Computed values

Q: What does HSEsol give for lithium scandium tetrafluoride (space group R-3m, No. 166) (shear strain of +4.5% between the [0001] and [1-100] directions)?
A: The calculated smallest direct gap is 8.205 eV.

Task: estimate the PBEsol result for 10H-SiC (space group P3m1) (-1.2% uniaxial strain along [0001]).
Answer: calculated smallest direct gap 3.010 eV
In experiments on unstrained SiC (3C, F-43m), the smallest direct gap is 6.0 eV (298 K).

Task: estimate the GW (G0W0 from PBE) result for lithium bismuthide (space group P6_3/mmc, No. 194).
Answer: calculated smallest direct gap 1.394 eV

Q: What does r²SCANh give for ordered Mg0.25Hg0.75S (space group Pm, No. 6)?
A: The calculated smallest direct gap is 1.174 eV.

Task: estimate the PBE result for Ca2 Mg1 Si2 Sr1 (space group Pmn2_1, No. 31) (remark: doubtful: the gap is so narrow that the bands may be crossed or inverted).
Answer: calculated smallest direct gap 0.299 eV

Q: What does LAK give for hafnium silicate (space group P-3m1, No. 164)?
A: The calculated smallest direct gap is 3.798 eV.

Q: What does HSE06 give for Cd3 Mg1 Se2 Te2 (space group P3m1, No. 156)?
A: The calculated smallest direct gap is 1.250 eV.

Task: estimate the PBE0@PBE result for Al6 B1 Ga1 P8 (space group P-42m, No. 111).
Answer: calculated smallest direct gap 2.725 eV